Task: estimate the DFT (PBE) result for B2 MgAg (No. 221).
Answer: density 5.91 g/cm³, energy above competing phases -70 meV/atom, cohesive energy 2.26 eV/atom and states at Fermi level 0.29 per eV per atom
When it is measured, the density is 6.111 g/cm³ (beta', single crystal, 77 K).

Q: What does r2SCAN+rVV10 give for hexagonal PbThF<sub>6</sub> (No. 190)?
A: The density is 7.26 g/cm³, the energy above competing phases is 42 meV/atom and the cohesive energy is 5.57 eV/atom.